DFT results

a-SiO2 slab with 4.1 surface OH per nm², reaction [C2H3O2]* + MoCl5 → Cl* + [C2H3O2]MoCl4 at a full inhibitor layer of acetic acid (bound by AcOH + OH* → C2H3O2* + H2O; 3.4 per nm²), 1.45 nm² periodic slab model by HSE06-D3(BJ)//r2SCAN+rVV10 (remark: not checked against measurements; from a constrained structure, not a true saddle; one patch of a glass that a learned potential made; the slab has a lower form) => transition-state energy (relative to the separated reactants) 0.57 eV, activation barrier (from the adsorbed state) 1.73 eV
bare Ru(0001), reaction RuCpEt(CO)2 → Ru(C5H5)Et(CO)* + CO* (RuCpEt(CO)2 = dicarbonyl(cyclopentadienyl)(ethyl)ruthenium) at a full inhibitor layer of bis(dimethylamino)dimethylsilane (bound by SiMe2(NMe2)2 → SiC6H17N2* + ½ H2; 1.9 per nm²), less one molecule per cell,, 1.57 nm² cell by r2SCAN+rVV10 (remark: not checked against measurements; an unconfirmed saddle) => transition-state energy (relative to the separated reactants) -2.51 eV, activation barrier (from the adsorbed state) 0.01 eV, shift of the transition-state energy by the inhibitor (inhibited less uninhibited surface, each at its best site) 0.66 eV
bare W(110), reaction Ru(C6H6)(chd) → C12H13Ru* + H* (by C-H scission; Ru(C6H6)(chd) = (benzene)(1,3-cyclohexadiene)ruthenium), 1.13 nm² cell by r2SCAN+rVV10 (remark: this method missed its lab check on barriers) => transition-state energy (relative to the separated reactants) -4.16 eV
amorphous Si3N4 surface with 4.3 NH2 nm⁻² and 4.3 NH nm⁻², reaction RuCpEt(CO)2 → RuC9H10O2* (in which the surface's Si-N bond parts; RuCpEt(CO)2 = dicarbonyl(cyclopentadienyl)(ethyl)ruthenium) at a full inhibitor layer of acetic acid (bound by AcOH + NH2* → C2H3O2* + NH3; 4.3 per nm²), 1.16 nm² periodic slab model by optB88-vdW//r2SCAN+rVV10 (remark: not checked against measurements; its edge-sharing tetrahedra may be unusually reactive; one patch of a glass that a learned potential made; the slab has a lower form) => transition-state energy (relative to the separated reactants) 0.74 eV, activation barrier (from the adsorbed state) 1.77 eV, shift of the transition-state energy by the inhibitor (inhibited less uninhibited surface, each at its best site) 0.51 eV, reaction energy (from the separated reactants to the adsorbed products) -0.56 eV